CN2Zn in #122 was studied in PBE0, where its magnetic moment equals 0.0 μB/atom.
Within r²SCAN, CaGa4Ni in #63 is found to have a magnetic moment of 0.0 μB/atom.
Mg2CdIn5 in Pbam was studied in r²SCAN, where its magnetic moment equals 0.0 μB/atom.
MgNY2 in #194 was studied in r²SCAN (remark: the magnetic order is undecided), where its magnetic moment equals 0.3 μB/atom.
Within r2SCAN+rVV10, ClO4Rb in #62 is found to have a magnetic moment of 0.0 μB/atom.
NaAu2Ga in Pnma was studied in r²SCAN, where its magnetic moment equals 0.0 μB/atom.
Within r²SCAN, Sc3NiC4 in Immm is found to have a magnetic moment of 0.0 μB/atom.
V4Ru5Zn in R-3m was studied in r²SCAN (remark: the magnetic order is undecided), where its magnetic moment equals 0.1 μB/atom.
Within r²SCAN, Al2GeMgN4 in #121 is found to have a magnetic moment of 0.0 μB/atom.
Within r2SCAN+rVV10, TlTaCl6 in C2/c is found to have a magnetic moment of 0.0 μB/atom.
Within r²SCAN, GeSi7 in #217 is found to have a magnetic moment of 0.0 μB/atom.
Within r2SCAN+rVV10, clinosafflorite (As2Co) is found to have a magnetic moment of 0.0 μB/atom.
Ge3O8Sr2 in #2 was studied in r2SCAN+rVV10, where its magnetic moment equals 0.0 μB/atom.
Co2Ga3 in #164 was studied in LDA, where its magnetic moment equals 0.0 μB/atom.
PON in I212121 was studied in r2SCAN+rVV10, where its magnetic moment equals 0.0 μB/atom.
Within r²SCAN, Ti4Hg2ON in P-3m1 is found to have a magnetic moment of 0.0 μB/atom.